## BP (boron monophosphide) (space group F-43m), γ-line for a rigid shift of 1/2[1-10] on the (111) plane, glide set
r2SCAN meta-GGA results
magnitude of the slip vector: 3.208 angstrom

## AlAs (aluminium arsenide) (space group F-43m), γ-line for a rigid shift of 1/6[11-2] on the (111) plane, glide set, on the plane adjacent to a pre-existing intrinsic stacking fault, as in twinning
r2SCAN meta-GGA results
magnitude of the slip vector: 2.318 angstrom

## SiC (carborundum) (space group P6₃mc), γ-line for a rigid shift of 1/3[-1100] on the (0001) plane, 4H polytype, glide set, p = 2×10²⁰ cm⁻³ (free holes)
r2SCAN meta-GGA results
magnitude of the slip vector: 1.777 angstrom

## WSi₂ (tungsten silicide) (space group I4/mmm), shear displacement by [100] across the (001) plane, interplanar spacing 1.32 Å at the slip plane
r2SCAN meta-GGA results
magnitude of the slip vector: 3.211 angstrom